First-principles data

We ran r2SCAN+rVV10 on SnFBr (C2/m, No. 12) (pressurized to 2 GPa) and found that its cell volume per atom is 21.3 Å³/atom.